We ran transition-state theory on HSE06-D3(BJ)//r²SCAN+rVV10 with a ωB97M-V cluster correction on the reaction N-H* + SiCl4 → N-SiCl3* + HCl (first ligand exchange) on NH$_{2}$-terminated α-cristobalite SiO$_{2}$(101) (4.9 groups per nm²) (1.63 nm² cell) (remark: r2SCAN+rVV10 missed its lab check on barriers; the surface is metastable, as it has a lower form) and found that its base-10 log of the elementary-step rate constant, in s⁻¹, from the adsorbed initial state at 300 °C is 10.7 and its base-10 log of the elementary-step rate constant, in s⁻¹, from the adsorbed initial state at 400 °C is 11.0.
We ran transition-state theory on ωB97M-V//r²SCAN+rVV10 with a CCSD(T) cluster correction on the etch step (*Si)GeF3 + HF(g) + H2O(g) → *SiH + GeF4(g) + H2O(g) (HF breaking the last Ge-Si back bond, with H2O as the proton's relay) on Si(111) with one H bonded to every outermost Si atom (1.15 nm² cell) (remark: r2SCAN+rVV10 missed its lab check on barriers) and found that its log10 of the kinetic constant in s⁻¹ for the adsorbed molecule passing over the barrier at 25 °C is -26.3, its log10 of the kinetic constant in s⁻¹ for the adsorbed molecule passing over the barrier at 250 °C is -10.3 and its log10 of the kinetic constant in s⁻¹ for the adsorbed molecule passing over the barrier at 600 °C is -1.8.
We ran transition-state theory on ωB97M-V//r²SCAN+rVV10 with a CCSD(T) cluster correction on the reaction GeH4(g) → GeH3* + H* (dissociative adsorption; GeH3 goes to the Ge atom and H to the Si atom) at the two atoms of one dimer (bare Si and bare Ge) on otherwise H-covered Si(001)-2×1 (2.36 nm² cell) (remark: r2SCAN+rVV10 missed its lab check on barriers) and found that its log10[k(800 °C)/s⁻¹], starting from the adsorbed state is 10.0.
When the reaction H* + H* → H2(g) (recombinative desorption) with one atom from each of two neighbouring top atoms that aren't dimerised (GeH-H and SnH-H) on (2×1) phase of H-covered Ge(001) (2.56 nm² cell) is calculated with transition-state theory on rev-vdW-DF2//r²SCAN+rVV10 (remark: r2SCAN+rVV10 missed its lab check on barriers; a lower path may exist), the log k (base 10, s⁻¹), 300 °C is 2.2, the log k (base 10, s⁻¹), 400 °C is 4.0 and the log k (base 10, s⁻¹), 500 °C is 5.3.
When the reaction In (adatom) + Ga (top layer) → In (top layer) + Ga (adatom) (an adatom's exchange into the top layer) on GaSb(110) surface without adsorbates (1.58 nm² cell) is calculated with transition-state theory on rev-vdW-DF2//r²SCAN+rVV10 (remark: not checked against measurements), the log k (base 10, s⁻¹), 400 °C is 6.6, the log k (base 10, s⁻¹), 550 °C is 7.7 and the log k (base 10, s⁻¹), 700 °C is 8.5.
When the ligand transfer F* + AlCl2(CH3) → Cl* + AlFCl(CH3), which hands Cl to a top Zn atom (originally bonded to 4 F and 1 O) on surface-fluorinated wurtzite ZnO(10-10), θ(F) = 11.9 nm⁻² (1.34 nm² cell) is calculated with transition-state theory on RPBE//r²SCAN+rVV10 (remark: r2SCAN+rVV10 missed its lab check on barriers; a higher saddle may lie on the way; a lower path may exist; the products lie above the transition state; the surface is metastable, as it has a lower form), the log10 of the kinetic constant in s⁻¹ for the adsorbed molecule passing over the barrier at 150 °C is 10.1, the log10 of the kinetic constant in s⁻¹ for the adsorbed molecule passing over the barrier at 250 °C is 10.5 and the log10 of the kinetic constant in s⁻¹ for the adsorbed molecule passing over the barrier at 350 °C is 10.8.
We ran transition-state theory on r²SCAN+rVV10 on the reaction H* + H* → H2(g) (recombinative desorption) at an atom of a step's edge and a top atom bonded to it (C-H and Si-H) on vicinal 4H-SiC(0001) surface with bilayer steps and H termination (2.62 nm² cell) (remark: this method missed its lab check on barriers) and found that its log k (base 10, s⁻¹), 1100 °C is 1.3, its log k (base 10, s⁻¹), 1350 °C is 3.2 and its log k (base 10, s⁻¹), 1600 °C is 4.6.
We ran transition-state theory on HSE06-D3(BJ)//r²SCAN+rVV10 on the reaction Ga (second layer) + Si (top layer) → Ga (top layer) + Si (second layer) (direct exchange between the top two layers; the two bonded atoms swap places directly, with no adatom or vacancy to help) on clean Si(001)-2×1 at an in-plane strain of −3.0% (2.22 nm² cell) (remark: not checked against measurements; its electronic state is in doubt) and found that its log10 of the rate constant in s⁻¹ from an intermediate at 400 °C is 5.7, its log10 of the rate constant in s⁻¹ from an intermediate at 600 °C is 7.5, its log10 of the rate constant in s⁻¹ from an intermediate at 800 °C is 8.6 and its log10 of the rate constant in s⁻¹ from an intermediate at 1000 °C is 9.3.
When the reaction H* + H* → H2(g) (recombinative desorption) at two bonded surface atoms (Ga-H and N-H) on otherwise clean In$_{0.25}$Ga$_{0.75}$N(10-10) surface (1.39 nm² cell) is calculated with transition-state theory on HSE06-D3(BJ)//r²SCAN+rVV10 (remark: r2SCAN+rVV10 missed its lab check on barriers; one random arrangement of the alloy), the log k (base 10, s⁻¹), 700 °C is 1.2, the log k (base 10, s⁻¹), 900 °C is 3.3 and the log k (base 10, s⁻¹), 1100 °C is 4.8.
When the reaction SiH2Cl* → SiH2* + Cl* (further dissociation; following SiH2Cl2 → SiH2Cl* + Cl*; the grafted Si is bonded to three Rh of the surface) on adsorbate-free Rh(111) (0.99 nm² cell) is calculated with transition-state theory on RPBE//r²SCAN+rVV10 (remark: not checked against measurements; its electronic state is in doubt; r2SCAN+rVV10's magnetism here may be an artefact), the log10 k (s⁻¹) for barrier crossing from the initial state of the path, 100 °C is 11.2, the log10 k (s⁻¹) for barrier crossing from the initial state of the path, 200 °C is 11.6, the log10 k (s⁻¹) for barrier crossing from the initial state of the path, 300 °C is 11.8 and the log10 k (s⁻¹) for barrier crossing from the initial state of the path, 400 °C is 11.9.
When the reaction CH3* + H* → CH4(g) (recombinative desorption) at two bonded surface atoms (Ga-CH3 and N-H) on otherwise clean Al0.25Ga0.75N(10-10) (1.29 nm² cell) is calculated with transition-state theory on ωB97M-V//r²SCAN+rVV10 (remark: r2SCAN+rVV10 missed its lab check on barriers; one random arrangement of the alloy), the log k (base 10, s⁻¹), 700 °C is -0.1, the log k (base 10, s⁻¹), 900 °C is 2.1 and the log k (base 10, s⁻¹), 1100 °C is 3.7.
We ran transition-state theory on rev-vdW-DF2//r²SCAN+rVV10 on the reaction OH* → O* + H* (decomposition of an adsorbed fragment; the group's H moves to a surface N atom that is three or more bonds from its site, and its O atom bonds to a surface Ga atom that is two bonds from its site) at two bonded surface atoms (Ga-OH and N-H) on otherwise clean GaN(11-20) (1.14 nm² cell) (remark: r2SCAN+rVV10 missed its lab check on barriers) and found that its log10 of the rate constant of crossing the barrier in s⁻¹ (from the start of the path, 700 °C) is 6.4, its log10 of the rate constant of crossing the barrier in s⁻¹ (from the start of the path, 900 °C) is 7.4 and its log10 of the rate constant of crossing the barrier in s⁻¹ (from the start of the path, 1100 °C) is 8.2.
We ran transition-state theory on rev-vdW-DF2//r²SCAN+rVV10 on the reaction N-GaMe2* + NH3 → N-GaMe(NH2)* + CH4 (co-reactant's ligand exchange; following N-H* + GaMe3 → N-GaMe2* + CH4; the grafted Ga is bonded to one N and one NH2 of the surface) on β-Si3N4(0001) with 6.0 NH2 and 6.0 NH per nm² (1.50 nm² cell) (remark: r2SCAN+rVV10 missed its lab check on barriers) and found that its log10[k(300 °C)/s⁻¹], starting from the adsorbed state is 1.5 and its log10[k(400 °C)/s⁻¹], starting from the adsorbed state is 3.4.
When the etch step *RuO3 + *O → RuO4(g) (the Ru is an adatom, and takes O from the terrace) on Ru(0001) with 8.9 O per nm² on its terrace (1.01 nm² cell) is calculated with transition-state theory on rev-vdW-DF2//r²SCAN+rVV10 (remark: not checked against measurements; a higher saddle may lie on the way; a lower path may exist; the products lie above the transition state), the base-10 logarithm of the rate constant over the barrier, in s⁻¹, at 25 °C is -5.6, the base-10 logarithm of the rate constant over the barrier, in s⁻¹, at 250 °C is 2.3 and the base-10 logarithm of the rate constant over the barrier, in s⁻¹, at 600 °C is 6.5.
When the reaction O-H* + Hf(NMe2)4 → O-Hf(NMe2)3* + HNMe2 (first ligand exchange) on hydroxylated m-ZrO$_{2}$(-111) with 4.5 bridging OH groups per nm² (1.33 nm² cell) is calculated with transition-state theory on ωB97M-V//r²SCAN+rVV10 (remark: r2SCAN+rVV10 missed its lab check on barriers), the log10[k(100 °C)/s⁻¹], starting from the adsorbed state is 9.1, the log10[k(200 °C)/s⁻¹], starting from the adsorbed state is 10.0, the log10[k(300 °C)/s⁻¹], starting from the adsorbed state is 10.5 and the log10[k(400 °C)/s⁻¹], starting from the adsorbed state is 10.9.
When the reaction N (adatom) + Si (top layer) → N (top layer) + Si (adatom) (an adatom's exchange into the top layer) on clean Si(001)-2×1, strained by +3.0% in its plane (2.51 nm² cell) is calculated with transition-state theory on rev-vdW-DF2//r²SCAN+rVV10 (remark: not checked against measurements; a bare dimer is flat rather than buckled in some state; its electronic state is in doubt; on this stretched face a flat dimer may be lower), the log k (base 10, s⁻¹), 400 °C is 4.9, the log k (base 10, s⁻¹), 600 °C is 6.7, the log k (base 10, s⁻¹), 800 °C is 7.9 and the log k (base 10, s⁻¹), 1000 °C is 8.7.
When the reaction AsH3(g) → AsH2* + H* (dissociative adsorption) at the two atoms of one dimer (bare Si and bare Si) on clean Si$_{0.25}$Ge$_{0.75}$(001)-(2×1) at the in-plane lattice constant of Si (−3.0% strain) (2.36 nm² cell) is calculated with transition-state theory on HSE06-D3(BJ)//r²SCAN+rVV10 (remark: r2SCAN+rVV10 missed its lab check on barriers; one random arrangement of the alloy), the log10[k(300 °C)/s⁻¹], starting from the adsorbed state is 7.4, the log10[k(400 °C)/s⁻¹], starting from the adsorbed state is 8.1 and the log10[k(500 °C)/s⁻¹], starting from the adsorbed state is 8.7.
When the etch step *ReCl + *Cl → ReCl2(g) (the Re is an adatom, and takes Cl from the terrace) on Re(0001) with 3.8×10¹⁴ Cl/cm² on its terrace (1.05 nm² cell) is calculated with transition-state theory on RPBE//r²SCAN+rVV10 (remark: not checked against measurements; a higher saddle may lie on the way; the products lie above the transition state), the base-10 logarithm of the rate constant over the barrier, in s⁻¹, at 25 °C is 3.3, the base-10 logarithm of the rate constant over the barrier, in s⁻¹, at 250 °C is 7.4 and the base-10 logarithm of the rate constant over the barrier, in s⁻¹, at 600 °C is 9.6.
When the reaction O-H* + GaMe3 → O-GaMe2* + CH4 (first ligand exchange) on hydroxylated monoclinic HfO2(001), with 7.6 bridging OH per nm² (1.06 nm² cell) is calculated with transition-state theory on rev-vdW-DF2//r²SCAN+rVV10 (remark: r2SCAN+rVV10 missed its lab check on barriers), the base-10 log of the elementary-step rate constant, in s⁻¹, from the adsorbed initial state at 400 °C is 9.7.
When the reaction CH3* + H* → CH4(g) (recombinative desorption) at two bonded surface atoms (Ga-CH3 and N-H) on otherwise clean GaN(10-10), with one Al atom in the nearest like top site that isn't bonded to the site (1.32 nm² cell) is calculated with transition-state theory on rev-vdW-DF2//r²SCAN+rVV10 (remark: r2SCAN+rVV10 missed its lab check on barriers), the log k (base 10, s⁻¹), 700 °C is 1.7, the log k (base 10, s⁻¹), 900 °C is 3.7 and the log k (base 10, s⁻¹), 1100 °C is 5.1.
When the reaction O-H* + O-Hf(NEtMe)3* → (O)2Hf(NEtMe)2* + HNEtMe (later ligand exchange; following O-H* + Hf(NEtMe)4 → O-Hf(NEtMe)3* + HNEtMe; the grafted Hf is bonded to one O and one OH of the surface) on hydroxylated hexagonal La2O3(0001), with 10.0 OH per nm² (1.20 nm² cell) is calculated with transition-state theory on HSE06-D3(BJ)//r²SCAN+rVV10 (remark: r2SCAN+rVV10 missed its lab check on barriers), the log k (base 10, s⁻¹), 100 °C is 10.6, the log k (base 10, s⁻¹), 200 °C is 11.1, the log k (base 10, s⁻¹), 300 °C is 11.4 and the log k (base 10, s⁻¹), 400 °C is 11.6.